{"compound": "CdP2", "space_group": "Pna21", "method": "AMSET without the carriers' screening of phonons (r2SCAN's bands fitted to HSE06's, with spin-orbit coupling)", "electron mobility at 900 K (AMSET) [cm2/V·s]": 16, "maximum n-type power factor at 900 K (AMSET) [μW/(cm K²)]": 23.2, "Seebeck coefficient calculated with AMSET at 900 K and an electron concentration of 10¹⁹ cm⁻³ [uV/K]": -495, "peak n-type ZT at 900 K with an assumed lattice thermal conductivity": 1.24, "AMSET electron mobility along the second-best axis at 900 K [cm2/V·s]": 15, "1/τ_POP (electrons, pure crystal, 900 K) [per ps]": 127.8}
{"compound": "RbKPt", "space_group": "Pnma", "system": "(010) surface", "method": "r2SCAN+rVV10", "E_surf [J m-2]": 0.40}